Relaxed structures from a DFT study of these cases:
- B in place of one Ni atom in the top plane of the ferromagnetic Ni(111) surface
- B in place of one Ni atom 2.0 Å below the ferromagnetic Ni(111) surface
- B in place of one Ni atom 4.0 Å below the ferromagnetic Ni(111) surface

They can include metastable forms, forms that only their symmetry keeps from distorting, and reference structures, such as a clean host or a free molecule. Many lattices were held, and may come from another functional. Learned potentials proposed many of the starting structures, and made any amorphous part.

A slab (1 B and 53 Ni atoms, net moment 29.9 μB), relaxed in rev-vdW-DF2 with the first 18 atoms held:
54
Lattice="7.4071 0 0 -3.7035 6.4147 0 0 0 23.6" pbc="T T F"
Ni 0 1.425 5.5
Ni 2.469 1.425 5.5
Ni 4.938 1.425 5.5
Ni -1.234 3.564 5.5
Ni 1.234 3.564 5.5
Ni 3.703 3.564 5.5
Ni -2.469 5.702 5.5
Ni 0 5.702 5.5
Ni 2.469 5.702 5.5
Ni 1.234 0.713 7.516
Ni 3.704 0.713 7.516
Ni 6.172 0.713 7.516
Ni 0 2.851 7.516
Ni 2.469 2.851 7.516
Ni 4.938 2.851 7.516
Ni -1.234 4.989 7.516
Ni 1.234 4.989 7.516
Ni 3.704 4.989 7.516
Ni 2.468 0 9.53
Ni 4.937 0 9.532
Ni 7.407 -0.001 9.526
Ni -1.236 2.14 9.533
Ni 1.235 2.14 9.526
Ni 3.706 2.138 9.534
Ni -2.468 4.274 9.536
Ni -0.001 4.276 9.534
Ni 2.474 4.272 9.526
Ni 0.002 1.425 11.53
Ni 2.467 1.432 11.543
Ni 1.243 3.566 11.538
Ni -2.475 5.7 11.544
Ni 0 5.702 11.548
Ni 2.471 5.686 11.531
Ni 4.936 1.428 11.553
Ni -1.238 3.562 11.559
Ni 3.714 3.555 11.566
Ni 1.239 0.714 13.548
Ni 6.173 0.704 13.526
Ni 3.683 0.722 13.555
Ni -0.005 2.853 13.551
Ni 2.471 2.863 13.572
Ni -1.251 5.002 13.558
Ni 1.221 4.998 13.566
Ni 3.7 4.977 13.569
Ni 4.995 2.814 13.673
B -0.99 1.953 15.111
Ni 4.952 0.116 15.528
Ni 7.364 0.065 15.543
Ni 1.146 2.156 15.547
Ni -0.067 4.255 15.533
Ni 2.451 0.02 15.551
Ni 3.662 2.167 15.568
Ni 2.426 4.312 15.556
Ni 4.91 4.301 15.566

A slab (1 B and 53 Ni atoms, net moment 29.9 μB), relaxed in rev-vdW-DF2 with the first 18 atoms held:
54
Lattice="7.4071 0 0 -3.7035 6.4147 0 0 0 23.6" pbc="T T F"
Ni 0 1.425 5.5
Ni 2.469 1.425 5.5
Ni 4.938 1.425 5.5
Ni -1.234 3.564 5.5
Ni 1.234 3.564 5.5
Ni 3.703 3.564 5.5
Ni -2.469 5.702 5.5
Ni 0 5.702 5.5
Ni 2.469 5.702 5.5
Ni 1.234 0.713 7.516
Ni 3.704 0.713 7.516
Ni 6.172 0.713 7.516
Ni 0 2.851 7.516
Ni 2.469 2.851 7.516
Ni 4.938 2.851 7.516
Ni -1.234 4.989 7.516
Ni 1.234 4.989 7.516
Ni 3.704 4.989 7.516
Ni -0.002 0.004 9.538
Ni 2.469 0.002 9.523
Ni 4.94 0 9.522
Ni -1.231 2.133 9.537
Ni 1.223 2.13 9.538
Ni 3.702 2.141 9.534
Ni -2.468 4.276 9.529
Ni 0.002 4.273 9.523
Ni 2.471 4.273 9.535
Ni 2.46 1.433 11.538
Ni 4.94 1.413 11.542
Ni 1.237 3.548 11.538
Ni -1.229 3.561 11.534
Ni -2.466 5.705 11.535
Ni -0.001 5.7 11.523
Ni 2.459 5.707 11.542
Ni -0.053 1.392 11.62
Ni 3.719 3.572 11.563
Ni 3.733 0.719 13.501
Ni 5.014 2.776 13.545
Ni -1.223 4.992 13.533
Ni 1.255 5.004 13.501
Ni 3.677 5.093 13.547
Ni 1.244 0.733 13.557
Ni 0.024 2.839 13.556
Ni 2.519 2.877 13.554
B 6.59 0.94 13.937
Ni 5.127 0.102 15.317
Ni 2.57 0.026 15.512
Ni 3.767 2.163 15.528
Ni -2.411 4.305 15.497
Ni 0.077 4.339 15.512
Ni 2.527 4.311 15.529
Ni 0.091 0.045 15.564
Ni -1.147 2.183 15.559
Ni 1.322 2.183 15.557

A slab (1 B and 53 Ni atoms, net moment 30 μB), relaxed in rev-vdW-DF2 with the first 18 atoms held:
54
Lattice="7.4071 0 0 -3.7035 6.4147 0 0 0 23.6" pbc="T T F"
Ni 0 1.425 5.5
Ni 2.469 1.425 5.5
Ni 4.938 1.425 5.5
Ni -1.234 3.564 5.5
Ni 1.234 3.564 5.5
Ni 3.703 3.564 5.5
Ni -2.469 5.702 5.5
Ni 0 5.702 5.5
Ni 2.469 5.702 5.5
Ni 1.234 0.713 7.516
Ni 3.704 0.713 7.516
Ni 6.172 0.713 7.516
Ni 0 2.851 7.516
Ni 2.469 2.851 7.516
Ni 4.938 2.851 7.516
Ni -1.234 4.989 7.516
Ni 1.234 4.989 7.516
Ni 3.704 4.989 7.516
Ni -0.002 0.003 9.546
Ni 2.468 0.005 9.526
Ni 4.94 0.002 9.523
Ni -1.233 2.135 9.546
Ni 1.222 2.131 9.541
Ni 3.7 2.143 9.534
Ni -2.467 4.278 9.538
Ni 0.004 4.274 9.525
Ni 2.471 4.272 9.534
Ni 2.451 1.44 11.542
Ni 1.237 3.543 11.542
Ni -0.015 5.695 11.519
Ni 4.942 1.42 11.556
Ni -1.22 3.567 11.556
Ni 3.723 3.577 11.572
Ni -2.46 5.714 11.556
Ni 2.465 5.71 11.556
Ni -0.052 1.396 11.658
B 5.815 0.508 13.247
Ni 3.715 0.727 13.507
Ni 1.25 4.995 13.508
Ni 1.25 0.751 13.588
Ni 0.04 2.848 13.588
Ni 5.035 2.773 13.575
Ni 2.528 2.888 13.566
Ni -1.229 4.994 13.557
Ni 3.682 5.117 13.575
Ni 5.204 0.156 15.26
Ni 2.597 0.053 15.532
Ni -2.39 4.326 15.531
Ni 0.107 4.364 15.532
Ni 0.14 0.077 15.573
Ni -1.101 2.225 15.573
Ni 1.342 2.203 15.569
Ni 3.8 2.188 15.55
Ni 2.558 4.339 15.55

A slab (1 B and 53 Ni atoms, net moment 30.3 μB), relaxed in rev-vdW-DF2 with the first 18 atoms held:
54
Lattice="7.4071 0 0 -3.7035 6.4147 0 0 0 23.6" pbc="T T F"
Ni 0 1.425 5.5
Ni 2.469 1.425 5.5
Ni 4.938 1.425 5.5
Ni -1.234 3.564 5.5
Ni 1.234 3.564 5.5
Ni 3.703 3.564 5.5
Ni -2.469 5.702 5.5
Ni 0 5.702 5.5
Ni 2.469 5.702 5.5
Ni 1.234 0.713 7.516
Ni 3.704 0.713 7.516
Ni 6.172 0.713 7.516
Ni 0 2.851 7.516
Ni 2.469 2.851 7.516
Ni 4.938 2.851 7.516
Ni -1.234 4.989 7.516
Ni 1.234 4.989 7.516
Ni 3.704 4.989 7.516
Ni 1.232 2.139 9.525
Ni -2.472 4.28 9.512
Ni -0.001 4.275 9.524
Ni 2.47 4.276 9.528
Ni -1.238 6.413 9.517
Ni 3.705 6.412 9.512
Ni 4.932 0.022 9.553
Ni 3.721 2.121 9.555
Ni 6.133 2.116 9.577
Ni -0.028 1.434 11.519
Ni 2.503 1.426 11.516
Ni -1.241 3.542 11.52
Ni 3.733 3.515 11.515
Ni 1.246 3.573 11.521
Ni -2.471 5.703 11.516
Ni 0.017 5.737 11.516
Ni 2.442 5.751 11.514
B 5.189 1.588 11.613
Ni 1.238 0.719 13.513
Ni 3.738 0.738 13.455
Ni 6.149 0.737 13.462
Ni 4.945 2.827 13.466
Ni 0.013 2.863 13.536
Ni 2.468 2.857 13.526
Ni -1.231 4.998 13.514
Ni 1.235 4.993 13.525
Ni 3.702 4.993 13.509
Ni 0.001 0.009 15.494
Ni 2.477 0.011 15.489
Ni 4.942 0.015 15.488
Ni -1.236 2.143 15.496
Ni 1.239 2.141 15.516
Ni 3.713 2.144 15.489
Ni -2.466 4.283 15.496
Ni 0 4.288 15.516
Ni 2.475 4.286 15.511

A slab (1 B and 53 Ni atoms, net moment 30.3 μB), relaxed in rev-vdW-DF2 with the first 18 atoms held:
54
Lattice="7.4071 0 0 -3.7035 6.4147 0 0 0 23.6" pbc="T T F"
Ni 0 1.425 5.5
Ni 2.469 1.425 5.5
Ni 4.938 1.425 5.5
Ni -1.234 3.564 5.5
Ni 1.234 3.564 5.5
Ni 3.703 3.564 5.5
Ni -2.469 5.702 5.5
Ni 0 5.702 5.5
Ni 2.469 5.702 5.5
Ni 1.234 0.713 7.516
Ni 3.704 0.713 7.516
Ni 6.172 0.713 7.516
Ni 0 2.851 7.516
Ni 2.469 2.851 7.516
Ni 4.938 2.851 7.516
Ni -1.234 4.989 7.516
Ni 1.234 4.989 7.516
Ni 3.704 4.989 7.516
Ni 1.234 2.129 9.533
Ni -2.469 4.286 9.509
Ni 0.007 4.275 9.524
Ni 2.462 4.274 9.524
Ni -1.234 6.406 9.52
Ni 3.703 6.406 9.52
Ni 4.938 0.033 9.581
Ni 3.727 2.123 9.555
Ni 6.15 2.124 9.555
B 4.943 1.77 11.335
Ni -0.07 1.409 11.528
Ni 2.536 1.408 11.528
Ni -1.245 3.534 11.513
Ni 1.234 3.539 11.528
Ni 3.715 3.532 11.514
Ni -2.469 5.703 11.52
Ni 0.021 5.709 11.529
Ni 2.448 5.708 11.529
Ni 4.939 2.758 13.433
Ni 1.235 0.69 13.511
Ni 3.724 0.681 13.5
Ni 6.153 0.681 13.501
Ni 0.002 2.821 13.537
Ni 2.468 2.821 13.537
Ni -1.237 4.953 13.516
Ni 1.235 4.955 13.533
Ni 3.708 4.953 13.516
Ni 1.236 2.101 15.519
Ni 3.715 2.103 15.496
Ni 6.166 2.103 15.497
Ni -0.002 4.244 15.52
Ni 2.474 4.245 15.52
Ni 4.94 4.23 15.489
Ni -1.234 6.379 15.499
Ni 1.237 6.383 15.515
Ni 3.708 6.379 15.5
